Simulation summary

compound, symmetry, theory, C K-edge linear dichroism [Mb], energy of the first C K-edge peak below the conduction band minimum (BSE) [eV]
Ho2CF2, P-3m1, BSE on r²SCAN, 1.68, -2.6
C2F6, C2/m, BSE on r²SCAN, 25.40, 6.9
HgC₄F₆, P1̄, BSE on r²SCAN, 20.54, 4.8
(CS₂)(S₁₂), R3̄m, BSE on r²SCAN, 17.60, 3.7
dolomite-type Mg₀.₅Cd₀.₅CO₃, R3̄, BSE on r²SCAN, 26.50, 4.7
RbCOF3, P21/c, BSE on r²SCAN, 24.30, 4.6
Bi₂O₂(C₄O₄), C2/m, BSE on r²SCAN, 17.00, 3.6
AlSiCN, P3m1, BSE on r²SCAN, 1.70, -2.6